{"compound": "arsenopyrite-type OsAsS", "system": "neutral S vacancy", "method": "r²SCAN", "change of the net moment by a vacancy [μB]": 0.00}
{"compound": "chalcopyrite AgGaTe2", "system": "neutral Ga vacancy", "method": "r²SCAN", "change of the net moment by a vacancy [μB]": 0.00}
{"compound": "spessartine (Mn3Al2Si3O12)", "system": "neutral O vacancy", "method": "r2SCAN+U", "change of the net moment by a vacancy [μB]": 0.00}
{"compound": "PKU-5 (Al4B6O15)", "system": "neutral O vacancy", "method": "r²SCAN", "change of the net moment by a vacancy [μB]": 0.00}
{"compound": "CuZn2GaTe4", "space_group": "I-42m, #121", "system": "neutral Zn vacancy", "method": "r²SCAN", "change of the net moment by a vacancy [μB]": 0.00}
{"compound": "PbTi2O6", "space_group": "C2/m", "system": "neutral Ti vacancy", "method": "r²SCAN", "change of the net moment by a vacancy [μB]": 0.00}
{"compound": "Li2ThN2", "space_group": "P-3m1, #164", "system": "neutral N vacancy", "method": "r²SCAN", "change of the net moment by a vacancy [μB]": 1}
{"compound": "LaMnO(AsO4)", "space_group": "P-1, #2", "system": "neutral O vacancy", "method": "r²SCAN", "change of the net moment by a vacancy [μB]": 0.00}